{"compound": "CuPt-ordered AsIn2P", "method": "PBEsol", "length of lattice vector a [Å]": 4.230, "unit-cell edge length c [Å]": 20.75, "mass density [g/cm³]": 5.199, "mean distance to the closest neighbouring atom [Å]": 2.570, "mean interatomic distance between phosphorus and its 4 nearest neighbouring atoms [Å]": 2.567}
{"compound": "orthorhombic ThPt2Si2 (thorium platinum silicide)", "space_group": "Immm, No. 71", "system": "neutral N at an interstitial site, 25-atom simulation cell, -1.2% equibiaxial strain parallel to (100)", "method": "PBEsol", "electronic density of states near the Fermi level (within about 0.4 eV) [states/eV per atom]": 0.462}
{"compound": "hexagonal Au3Ag5 intermetallic", "space_group": "P-6m2, No. 187", "system": "neutral Ag vacancy (site 1 of 3), 24-atom supercell", "method": "PBEsol", "electronic density of states near the Fermi level (within about 0.4 eV) [states/eV per atom]": 0.288}
{"compound": "trigonal SeTeZr", "space_group": "P3m1, No. 156", "method": "PBE+D3(BJ)", "length of lattice vector a [Å]": 3.791, "unit-cell edge length c [Å]": 6.326, "mass density [g/cm³]": 6.280, "mean distance to the closest neighbouring atom [Å]": 2.745, "mean interlayer distance [Å]": 6.326}
{"compound": "tetragonal CuSe (cupric selenide)", "space_group": "P4/nmm, No. 129", "system": "sheet, 2-layer-thick film", "method": "PBE", "work function φ [eV]": 5.48}
{"compound": "tetragonal Br5ClRb2Sn", "space_group": "I4mm, No. 107", "method": "PBE+D3", "remark": "doubtful: it includes the strain energy of another functional's geometry", "energy of mixing ΔE_mix (reference states: Rb2SnCl6 and Rb2SnBr6, both in space group Fm-3m) [meV/atom]": 3.384}
{"compound": "cubic BN (boron nitride)", "space_group": "F-43m, No. 216", "system": "substitutional Al impurity at the B site, 1 out of 27", "method": "HSEsol", "computed max. energy gap near EF [eV]": 5.525, "computed highest occupied to lowest unoccupied eigenvalue gap [eV]": 5.525, "experiment": "undoped BN (cubic, F-43m): band gap 6.0 eV"}
{"compound": "ReSTe", "space_group": "F-43m", "method": "r²SCAN", "computed direct band gap [eV]": 0.767}
{"compound": "GeHSn", "system": "sheet", "method": "PBE+SOC", "CBM depth below vacuum [eV]": 3.80}
{"compound": "orthorhombic SnO (tin(II) oxide)", "space_group": "Pmn21, No. 31", "system": "substitutional F impurity at the O site, 25% F doping, -0.5% biaxial strain in the (010) plane", "method": "PBE+D3(BJ)", "computed max. energy gap near EF [eV]": 1.069, "computed highest occupied to lowest unoccupied eigenvalue gap [eV]": 0.000, "experiment": "undoped SnO (P4/nmm): band gap 0.7 eV (indirect, approximate)"}
{"compound": "trigonal Ge9Si2Sn", "space_group": "P3m1, No. 156", "system": "neutral antisite Sn on the Si sublattice (site 1 of 2), 36-atom host supercell, chemical potentials taken from the elemental phases", "method": "PBEsol", "E_form [eV]": 0.00}
{"compound": "(11-20)-oriented trigonal GeSi2 surface", "space_group": "P3m1, No. 156", "system": "7.8 Å slab, dangling bonds saturated with H", "method": "r²SCAN+rVV10", "CBM depth below vacuum [eV]": 3.34}